formula	symmetry	case	method	result
CaFe₄B₄	P4₂/n	-	r2SCAN	rigidity modulus 126 GPa; modulus of elasticity 298 GPa
Hf₁₀Ga₃C₆	Pm	-	r2SCAN	density 11.34 g/cm3; energy relative to competing phases 107 meV atom⁻¹; cohesion energy 7.02 eV atom⁻¹; density of states at the Fermi level 0.31 per eV per atom
KAg₂VS₄	I-42m	-	r2SCAN	volume 23 Å³ per atom
Cu₃Co₂IrO₆	C2/m	-	r2SCAN	heat of formation -0.9 eV atom⁻¹
(201) BaPdGe surface	P2₁3	-	r2SCAN	work function φ 3.2 eV
Si₂₀S₃₉	P1	-	r²SCAN+rVV10	density 2.34 g/cm3; cohesion energy 4.37 eV atom⁻¹
Mg₂P₇Br	P-31m	-	r2SCAN	volume 29 Å³ per atom
(170) CaLaGe₃ surface	Cmcm	-	r2SCAN	surface energy σ 0.6 J/m^2
(001) CuGaGeS₄ surface	I-4	slab: large	the study of adsorption in HSE06+D4 (starting from r²SCAN's structures)	E_ads of CO (HSE06+D4) -0.82 eV
Yb₅PtSe₄	I4/m	-	r²SCAN+rVV10	magnetic moment 0.0 μB/atom
MoPt3	I4/mmm	-	r2SCAN	heat of formation -0.3 eV atom⁻¹
Ca7Mg2Sb2Te6	R-3m	(11-20) surface	r²SCAN+rVV10	VBM depth below vacuum 3.8 eV